Simulation summary

r²SCAN+rVV10 gives the etch step (*O)3Si(CH3) + HF(g) → (*O)2SiF(CH3) + *OH (HF breaking the Si-O back bond) on α-cristobalite SiO2(101) with 4.9 single silanols per nm² (1.63 nm² cell) a length of the newly formed Si–F bond in the product of 1.61 Å and a length of the newly formed O–H bond in the product of 0.96 Å.
r²SCAN+rVV10 gives the etch step (*Si)2SiF2 + HF(g) + H2O(g) → (*Si)SiF3 + *SiH + H2O(g) (HF breaking the Si-Si back bond, with H2O as the proton's relay; once the site has reacted with 1 HF) on Si(100)-(2×1) slab fully H-capped at the dimers, one H per dimer atom (1.18 nm² surface cell) a length of the newly formed Si-F bond in the product of 1.59 Å and a length of the newly formed Si-H bond in the product of 1.49 Å.
r²SCAN+rVV10 gives the etch step (*N)3Si(NH2) + HF(g) + HF(g) → (*N)2SiF(NH2) + *NH + HF(g) (HF breaking the Si-N back bond, with a second HF as the proton's relay) on amorphous Si3N4 with 4.3 NH2 and 4.3 NH per nm² (at one SiN₄ unit with initial-state Si–N distances of 1.73, 1.73, 1.79 and 1.79 Å, lateral cell area 1.16 nm²) (remark: its edge-sharing tetrahedra may be unusually reactive; one patch of a glass that a learned potential made; one site of one small amorphous model; the surface is metastable, as it has a lower form) a length of the newly formed Si-F bond in the product of 1.61 Å and a length of the newly formed N-H bond in the product of 1.01 Å.